Calculated properties

| compound | space group | method | result |
|---|---|---|---|
| Co2 Sc2 Ta1 | #71 | r2SCAN | abs(m_spin) on Co (SOC) 0.43 μ_B |
| Ba3 Ir1 Na1 O6 | #167 | r2SCAN | abs(m_spin) on Ir (SOC) 0.73 μ_B |